Q: What does HSE06 hybrid DFT give for Te on As's site next to a vacancy of As in zinc-blende GaAs (F-43m) (net spin 0 μB at charge +2 and 1 μB at charge +1) (remark: one charge is never the lowest (negative U); one vibration describes it poorly; such values missed their lab check)?
A: The HR factor, q = +2, starting at the q = +1 geometry is 39, the effective vibrational energy ħΩ of the charge +2 state along the +2/+1 configuration coordinate is 11 meV, the HR factor, q = +1, starting at the q = +2 geometry is 41, the effective vibrational energy ħΩ of the charge +1 state along the +2/+1 configuration coordinate is 11 meV, the emission bandwidth at 0 K for electron capture by a center of charge +2 is 0.12 eV and the emission FWHM at 0 K for hole capture in charge state +1 is 0.14 eV.

Task: estimate the r2SCAN meta-GGA result for a missing calcium atom in fluorite CaF2 (spin-polarized, total moment 1 μB at charge state +1 and 0 μB at charge state 0) (remark: a lower electronic state was found; one vibration describes it poorly; from an extrapolated curve; such values missed their lab check).
Answer: HR factor, q = +1, starting at the q = 0 geometry 32

Task: estimate the HSE06 hybrid DFT result for Ni on Y's site in cubic Y2O3 (Ia-3) (on the Y site with 6 O neighbours at a mean 2.28 Å, net spin 2 μB at charge -1 and 1 μB at charge -2, in a metastable form at charge -1) (remark: one vibration describes it poorly; such values missed their lab check).
Answer: HR factor, q = -1, starting at the q = -2 geometry 76, effective vibrational energy ħΩ of the charge -1 state along the -1/-2 configuration coordinate 18 meV, HR factor, q = -2, starting at the q = -1 geometry 69 and effective vibrational energy ħΩ of the charge -2 state along the -1/-2 configuration coordinate 21 meV

Q: What does HSE06 hybrid DFT give for osmium replacing aluminum in AlN (spin-polarized, total moment 2 μB at charge state -1 and 3 μB at charge state -2) (remark: a lower electronic state was found; one vibration describes it poorly; such values missed their lab check)?
A: The HR factor, q = -1, starting at the q = -2 geometry is 65, the effective vibrational energy ħΩ of the charge -1 state along the -1/-2 configuration coordinate is 13 meV, the HR factor, q = -2, starting at the q = -1 geometry is 76 and the effective vibrational energy ħΩ of the charge -2 state along the -1/-2 configuration coordinate is 15 meV.

Task: estimate the r2SCAN meta-GGA result for a defect pair of the hydrogen interstitial and the hydrogen interstitial in beta-Si3N4 (P63/m, #176) (spin-polarized, total moment 0 μB at charge state +2 and 1 μB at charge state +1) (remark: one charge is never the lowest (negative U); the pair isn't bound at some charges; one vibration describes it poorly; from an extrapolated curve; such values missed their lab check).
Answer: HR factor, q = +1, starting at the q = +2 geometry 27

Task: estimate the HISS result for a defect pair of tin replacing silicon and fluorine replacing oxygen in α-quartz SiO2 (P3221, #154) (net magnetization 0 μB (q = +1), 1 μB (q = 0), metastable geometry for q = +1) (remark: it has rearranged away from the named sites; one vibration describes it poorly; such values missed their lab check).
Answer: HR factor, q = +1, starting at the q = 0 geometry 100, effective vibrational energy ħΩ of the charge +1 state along the +1/0 configuration coordinate 18 meV, HR factor, q = 0, starting at the q = +1 geometry 120, effective vibrational energy ħΩ of the charge 0 state along the +1/0 configuration coordinate 17 meV, emission bandwidth at 0 K for electron capture by a center of charge +1 0.56 eV and emission FWHM at 0 K for hole capture in charge state 0 0.55 eV